* beta-trisilicon tetranitride, Sn atom occupying a Si lattice site: DD-RSH-CAM (remark: the carriers may be the host's own; a charge may not be stable) transition level ε(2-/4-) measured from the VBM 6.56 eV, transition level ε(2-/4-) measured down from the CBM 0.32 eV
* Si(100) (2×1) reconstructed surface with every dimer atom capped by one H, (cyclopentadienyl)tris(dimethylamido)hafnium adsorbed, 1.18 nm² cell: ωB97M-V//r2SCAN+rVV10 (remark: not checked against measurements) molecular adsorption energy (negative if bound) -0.81 eV